Task: estimate the rev-vdW-DF2 result for the band of the bend of OH bonded to Hf and Si (one mode per cell) at the reacting site before the step O-HfCl3* + H → O-HfCl2* + HCl (earlier: HfCl4 binds at O-H and loses Cl as HCl) on hydroxylated α-cristobalite SiO2(101) (single silanols, 4.9 OH/nm²) (computational cell 1.6 nm² in area) (remark: such values missed their lab check in r2SCAN+rVV10).
Answer: harmonic vibrational frequency 1123 1/cm